DFT results

amorphous In-Zn oxide (In:Zn = 2:1), In atom (bonded to 5 O at 2.05 to 2.28 Å), defect-free, quenched sample 4 by HSE06 on r2SCAN geometries (remark: such values missed their lab check, which had only other elements; a learned potential made the glass) => ¹¹⁵In quadrupolar coupling constant C_Q 281 MHz
amorphous indium gallium zinc oxide with an atomic ratio of In:Ga:Zn = 10:1:1, In atom (with a share of the trapped electrons; neighbours O at 2.16, 2.19, 2.22 and 2.28 Å; nearest metal In at 2.95 Å; 2.94 Å from the defect) at interstitial H (charge -1; as a hydroxyl; nearest metals In at 2.4 Å, In at 2.5 Å, In at 2.7 Å, In at 2.9 Å and Ga at 3.2 Å) by HSE06 on r2SCAN geometries (remark: such values missed their lab check, which had only other elements; a learned potential made the glass; it may ionize in a larger cell; metals trap two of the electrons, and in HSE06 such forms are almost never as stable as charge +1; includes a lasting rearrangement of the glass; the sign means little, as η is near 1) => ¹¹⁵In quadrupolar coupling constant C_Q 98 MHz, ηQ 0.84
a-InGaO (In:Ga = 2:1), In atom (bonded to 6 O; 3.98 Å from the defect) at an O vacancy with one H 4.4 Å away (charge +1; as H on metal; the missing O was bonded to 1 In and 2 Ga; the metals nearest to the vacant site are Ga at 2.1 Å, Ga at 2.5 Å, In at 2.7 Å, In at 3.1 Å and Ga at 3.2 Å) by HSE06 on r2SCAN geometries (remark: such values missed their lab check, which had only other elements; a learned potential made the glass) => ¹¹⁵In quadrupolar coupling constant C_Q 130 MHz
amorphous In-Zn oxide (In:Zn = 5:1), In atom (bonded to 5 O; 3.37 Å from the defect) at interstitial H (charge +1; as a hydroxyl; nearest metals In at 2.6 Å, In at 2.6 Å, In at 2.6 Å, In at 2.8 Å and In at 3.4 Å) by LAK on r2SCAN geometries (remark: such values missed their lab check, which had only other elements; a learned potential made the glass; the sign means little, as η is near 1) => ¹¹⁵In quadrupolar coupling constant C_Q -189 MHz